Formula	Case	Theory	Remark	Quadrupole coupling C_Q of ¹⁷O [MHz]
amorphous InGaZnO$_{4}$	O atom (bonded to 2 Ga and 1 Zn; 3.25 Å from the defect) at an O vacancy (charge 0; the missing O was bonded to 2 In and 1 Zn; nearest metals In at 1.8 Å, In at 1.8 Å, Zn at 2.9 Å, Zn at 3.4 Å and Ga at 3.6 Å)	LAK on r2SCAN geometries	such values missed their lab check; a learned potential made the glass	5.69